First-principles data

Compound & Symmetry & Case & Functional & Remark & Result \\
\hline
the reactant complex of the gas-phase addition VOCl3 + BH3 → VH(BH2O)Cl3 & - & singlet & PBE0-D3(BJ)//ωB97X-D3(BJ) & not checked against measurements & ΔH(298 K) relative to separated reactants -74.3 kJ/mol \\
aqueous cleavage of the B-N bond of B(OH)2-NHB(NH2)2 (a cluster model of boron nitride) by HF & - & with 3 extra explicit water molecules and 1 M etchant, via an associative route & DLPNO-CCSD(T)/CBS//B3LYP-D4 plus ωB97M-V/SMD solvation & this method missed its lab check; the change with temperature is unreliable & log10 of the Eyring rate constant per bond (s⁻¹) at 80 °C and 1 M etchant 1.1 \\
(001)-oriented ferroelectric BaTiO$_{3}$ film (P4mm) sandwiched between short-circuited TiN(001) electrodes & - & 16 cation planes thick, ending in TiO2 below and BaO above, rock-salt TiN strained to fit the film, abrupt single-domain model, at the bottom electrode & TASK on r²SCAN+rVV10 geometries & the same calculation in r2SCAN+rVV10 missed its lab check; the electrode is strained by up to 6.1%; carriers spilled into the film in r2SCAN+rVV10, so barriers and fields reflect a pinned band edge, not the interface; rough, as the potential in the film isn't linear; includes any change in the interface's bonding & ΔΦ$_{B}$ for electrons (P away from electrode − P toward electrode) 0.06 eV \\
bare Mo(110) surface & - & ordered monolayer of the thiol C4H10S (R-SH → RS* + ½ H2, R = butyl), 4.09 molecules/nm², 2 per cell & rev-vdW-DF2 & this kind of calculation missed its lab check & film thickness from the topmost atom of the uncoated substrate to the topmost atom of the monolayer, ignoring hydrogen 5.7 Å \\
Pca2_1 ZrO$_{2}$:(Y,Ga) with 3.12% Y and 3.12% Ga on the cation sublattice and 1.56% charge-compensating V_O on the O sublattice & - & no applied stress, one quasirandom Zr$_{30}$YGaO$_{63}$ supercell, single-domain homogeneous reversal by way of the T phase (P4_2/nmc) & DFT (LDA) & not checked against measurements & energy of the switched state referenced to the as-built state, dopants staying on the same sites 20.1 meV per formula unit; spontaneous polarisation along c, taken as half the switched charge 43.9 μC/cm² \\
gas-phase dissociation TaCl4(OSiMe3) → TaCl3(OSiMe3) + Cl & - & - & r²SCAN-D4//ωB97X-D3(BJ) & not checked against measurements & bond dissociation energy at 0 K 4.10 eV \\
2H-molybdenum disulfide & - & Rh$_{Mo}$ & r²SCAN+rVV10 & the spin is unsure; a lower state may be missing & number of unpaired spins in charge state -2 1; m$_{loc}$(Rh), q = -2, PAW-sphere projection 0.16 Bohr magnetons \\
GeSi$_{3}$ & P$\bar{4}$m2, #115 & I$_{Ge}$, chemically ordered alloy & r²SCAN with HSE06 band edges & a charge may not be stable; this method missed its lab check on levels & zero-phonon energy for electron capture at a centre of charge +2 0.66 eV; relaxation energy for electron capture in charge state +2 0.05 eV; photoluminescence linewidth at 300 K for recombination of a conduction-band electron with the defect in charge state +2 0.12 eV \\